| crystal | space group | functional | remark | ε∞ (isotropic average) | direction-averaged n(0) |
|---|---|---|---|---|---|
| Al4SbP3 | P-43m | r2SCAN+D4 | doubtful | 8.128 | 2.851 |